Calculations on the band of the rock of AsH2 bonded to Si (one mode per cell) at the reacting site after the step AsH3(g) → AsH2* + H* (at neighbouring atoms of two dimers in one row (bare Si and bare Ge)) on bare Si(001) slab with the (2×1) reconstruction (simulation cell of 2.4 nm²) with PBEsol (remark: not checked against measurements; the product may have lower forms) yield an infrared intensity (per cell, field normal to the surface) of 3.2 km/mol.
With ωB97M-V/SMD//B3LYP-D4 with no outer waters, we obtain for the reaction [Ag(CH2N5)(H2O)] + CH2N5⁻ ⇌ [Ag(CH2N5)2]⁻ + H2O in aqueous solution (ligand, in any protonation state: 5-aminotetrazolate) (remark: this method missed its lab check; the method's mean absolute error on like measurements is 9.3 log units) a log10 of the binding constant at 25 °C of 6.5 and a standard Gibbs energy of reaction at 25 °C of -37.1 kJ/mol.
With r²SCAN+rVV10, we obtain for a top Ga atom (originally bonded to 3 O) carrying 3 Cl and 1 TMEDA (the surface has 3 H on its O atoms; TMEDA = tetramethylethylenediamine) on Ga2O3(010) (β phase, bare surface) (cell area 1.37 nm²) (remark: a state may be metastable; the surface is metastable, as it has a lower form) an outward displacement of the Ga atom of 1.95 Å and a number of the Ga atom's remaining bonds to the surface of 2.
With harmonic transition-state theory on optB88-vdW//rev-vdW-DF2, we obtain for the elementary step SiH4* → SiH3* + H* on N(CH3)2-covered Mo(110) with 2.7 preadsorbed N(CH3)2 per nm² (A = 1.12 nm²) (remark: the same calculation in rev-vdW-DF2 missed its lab check on clean surfaces' barriers) a log10 of the backward rate constant in s⁻¹ (300 °C, per site at unit coverages) of 8.6 and a log10 of the reaction probability per collision from the gas (300 °C, if the layer doesn't block it) of 0.0.